First-principles data

Formula; Space group; System; Method; Remark; Result
tetragonal Pt₂Si; I4/mmm; suspended (001)-oriented film, 0.4 nm in thickness,, 3 atomic layers, both faces Si-terminated, 300 K, current along [010], by projection on atomic spheres; r2SCAN; -; "ballistic conductance projected onto layer 1 from the top (Si), normalised to the total 18.0 %; ballistic conductance projected onto layer 2 from the top (Pt), normalised to the total 64.1 %"
hexagonal Al₃Ir; P6₃/mmc; suspended (101̄0)-oriented film, 0.83 nm in thickness,, 7 atomic layers, both faces Al-terminated, 300 K, current along [1-210], by projection on atomic spheres; r2SCAN; -; "ballistic conductance projected onto layer 1 from the top (Al), normalised to the total 8.1 %; ballistic conductance projected onto layer 2 from the top (Al + Ir), normalized to the total 19.7 %; ballistic conductance projected onto layer 3 from the top (Al + Ir), normalized to the total 20.2 %; ballistic conductance projected onto layer 4 from the top (Al), normalised to the total 3.9 %; ballistic conductance projected onto layer 5 from the top (Al + Ir), normalized to the total 20.3 %; ballistic conductance projected onto layer 6 from the top (Al + Ir), normalized to the total 19.8 %"
MoP; P-6m2; free-standing 1.13 nm thick (11-20) film, 7 atomic layers, with 5.6 H atoms/nm² adsorbed in an ordered layer on the top face, 300 K, current along [0001], by projection on atomic spheres; r2SCAN; "magnetic here, unlike the bulk, perhaps spuriously; functionals differ widely on its moments"; "ballistic conductance projected onto layer 6 from the top (Mo + P), normalized to the total 12.2 %; ballistic conductance projected onto layer 7 from the top (Mo + P), normalized to the total 16.8 %"
tetragonal Al₃Zr; I4/mmm; suspended (110)-oriented film, 0.42 nm in thickness,, D023 structure, 3 atomic layers, both faces Al-terminated, 300 K, current along [1-10], by projection on atomic spheres; r2SCAN; partly reconstructed from the ideal cut; "ballistic conductance projected onto layer 1 from the top (Al), normalised to the total 18.4 %; ballistic conductance projected onto layer 2 from the top (Al + Zr), normalized to the total 63.3 %"
tetragonal CuAl₂; I4/mcm; suspended (110)-oriented film, 3.11 nm in thickness,, 29 atomic layers, both faces Al-terminated and cut 1.35 Å above the next Al layer, with 4.9 H atoms/nm² adsorbed in an ordered layer on the top face, 300 K, current along [001], by projection on atomic spheres; r2SCAN; -; "ballistic conductance projected onto layer 12 from the top (Al), normalised to the total 1.6 %; ballistic conductance projected onto layer 13 from the top (Al), normalised to the total 3.5 %; ballistic conductance projected onto layer 14 from the top (Al), normalised to the total 1.6 %; ballistic conductance projected onto layer 15 from the top (Cu), normalised to the total 8.0 %; ballistic conductance projected onto layer 16 from the top (Al), normalised to the total 1.6 %; ballistic conductance projected onto layer 17 from the top (Al), normalised to the total 3.5 %"
cubic RuAl; Pm3̄m; suspended (100)-oriented film, 1.04 nm in thickness,, 7 atomic layers, both faces Al-terminated, with 5.6 Cl atoms/nm² adsorbed in an ordered layer on the top face, 300 K, current along [010], by projection on atomic spheres; r2SCAN; -; ballistic conductance projected onto the Cl adsorbate, normalized to the total 0.8 %
cubic CoSi; P2₁3; suspended (110)-oriented film, 0.62 nm in thickness,, 12 atomic layers, both faces Si-terminated and cut 0.58 Å above the next Co/Si layer, with 3.7 N atoms/nm² adsorbed in an ordered layer on the top face, 300 K, current along [001], by projection on atomic spheres; r2SCAN; "magnetic here, unlike the bulk, perhaps spuriously; functionals differ widely on its moments; the adsorbed layer is unstable against desorbing as molecules"; "ballistic conductance projected onto layer 6 from the top (Si), normalised to the total 1.2 %; ballistic conductance projected onto layer 7 from the top (Si), normalised to the total 1.0 %; ballistic conductance projected onto layer 8 from the top (Co + Si), normalized to the total 10.1 %; ballistic conductance projected onto layer 9 from the top (Co), normalised to the total 10.7 %; ballistic conductance projected onto layer 10 from the top (Co), normalised to the total 6.4 %; ballistic conductance projected onto layer 11 from the top (Co + Si), normalized to the total 19.5 %"
NbSi2; P6222; free-standing 0.97 nm diameter [10-10] nanowire, 42 atoms per repeat, as Nb14Si28, 300 K, current along the wire, by projection on atomic spheres; r2SCAN; -; proportion of the total ballistic conductance G_bal on atoms with reduced coordination 82.0 %
tetragonal Ta₂Si; I4/mcm; suspended (101)-oriented film, 1.17 nm in thickness,, 18 atomic layers, both faces Ta-terminated and cut 0.34 Å above the next Si layer, 300 K, current along [1-1-1], by projection on atomic spheres; r2SCAN; -; "ballistic conductance projected onto layer 1 from the top (Ta), normalised to the total 12.4 %; ballistic conductance projected onto layer 2 from the top (Si), normalised to the total 1.3 %; ballistic conductance projected onto layer 3 from the top (Ta), normalised to the total 9.1 %; ballistic conductance projected onto layer 4 from the top (Ta), normalised to the total 5.7 %; ballistic conductance projected onto layer 5 from the top (Si), normalised to the total 0.4 %; ballistic conductance projected onto layer 6 from the top (Ta), normalised to the total 7.3 %"
orthorhombic TiSi₂; Fddd; suspended (111)-oriented film, 1.24 nm in thickness,, with a the shortest axis and c the longest, 20 atomic layers, both faces Si-terminated and cut 0.28 Å above the next Si layer, with 4.4 Cl atoms/nm² adsorbed in an ordered layer on the top face, 300 K, current along [1-10], by projection on atomic spheres; r2SCAN; -; "ballistic conductance projected onto the Cl adsorbate, normalized to the total 0.8 %; ballistic conductance projected onto layer 1 from the top (Si), normalised to the total 1.8 %; ballistic conductance projected onto layer 2 from the top (Si), normalised to the total 3.1 %; ballistic conductance projected onto layer 3 from the top (Si), normalised to the total 3.8 %; ballistic conductance projected onto layer 4 from the top (Ti), normalised to the total 12.0 %; ballistic conductance projected onto layer 5 from the top (Ti), normalised to the total 11.2 %"
Al; Fm-3m; free-standing 2.41 nm diameter [111] nanowire, 199 atoms per repeat, 300 K, current along the wire, by projection on atomic spheres; r2SCAN; the k-mesh may miscount a channel; proportion of the total ballistic conductance G_bal on atoms with reduced coordination 39.0 %
cubic Co; Fm3̄m; freestanding [111]-oriented nanowire, 0.83 nm in diameter,, 31 atoms per repeat, 300 K, current along the wire, by projection on atomic spheres; PBEsol; a lower magnetic state may have been missed; proportion of the total ballistic conductance G_bal on atoms with reduced coordination 79.0 %